Calculated properties

[LAK on r2SCAN geometries] InGaZnO₄ in the amorphous state, O atom (bonded to 2 Ga and 1 Zn; 3.84 Å from the defect) at an O vacancy holding one H (charge -1; as H on metal; the missing O was bonded to 3 In and 1 Ga; nearest metals In at 1.6 Å, In at 1.8 Å, In at 2.2 Å, Zn at 3.5 Å and Ga at 3.6 Å) (remark: such values missed their lab check; a learned potential made the glass; metals trap two of the electrons, and in HSE06 such forms are almost never as stable as charge +1): quadrupole coupling C_Q of ¹⁷O = 5.60 MHz